Simulation summary

RPA, on RPBE's structures predicts that the (10-10) surface of ReIrAl3 (P3m1) has an adsorption energy of CO in the RPA of -1.79 eV.

RPA, on RPBE's structures gives the Sc$_{3}$Zr$_{7}$Mo$_{2}$N$_{12}$(0 0 1) surface (C2/m, No. 12) (sites: 2) an adsorption energy of CO in the RPA of -1.07 eV.

RPA, on RPBE's structures predicts that the Ni$_{2}$ZnSn$_{2}$(11$\bar{2}$0) surface (P$\bar{3}$m1, No. 164) (sites: 2) has an adsorption energy of CO in the RPA of -0.75 eV.

RPA, on RPBE's structures predicts that the Mg$_{4}$NbRh$_{4}$Ga(0 0 1) surface (Amm2, No. 38) has an adsorption energy of CO in the RPA of -0.39 eV.

the study of adsorption in the RPA (on RPBE's orbitals and r2SCAN's structures) predicts that the (110) surface of CuInTe2 (I-42d) (sites: 1) has an adsorption energy of CO in the RPA of -0.39 eV.